DFT results

- elpasolite K₂LiAlF₆: r2SCAN+rVV10 formation enthalpy -3.56 eV per atom
- CaCoTi(PO₄)₃ (space group R3c): r2SCAN+U formation enthalpy -2.64 eV per atom
- SrCa4O5 (space group C2/m): DFT (r2SCAN) formation enthalpy -3.15 eV per atom
- CaCu₂Sc₂O₆ (space group C2/m): r2SCAN+U formation enthalpy -2.43 eV per atom
- filled skutterudite SrFe₄Sb₁₂: DFT (r2SCAN) formation enthalpy -0.10 eV per atom
- Cu7Zn9 (space group Pm-3m): DFT-LDA formation enthalpy -0.09 eV per atom
- Hf₄Ni₃Rh (space group Pmm2): DFT (r2SCAN) formation enthalpy -0.59 eV per atom
- ordered MgTe₀.₇₅Se₀.₂₅ (space group P4̄m2): r2SCAN+rVV10 formation enthalpy -1.12 eV per atom